* monoclinic hafnia, substitutional Hg on the Hf site, net magnetization 0 μB (q = 0), 1 μB (q = -1): r2SCAN (remark: a lower electronic state was found; the host also self-traps holes; such energies were too low in their lab check) vertical optical transition energy for hole ionization at q = 0 4.31 eV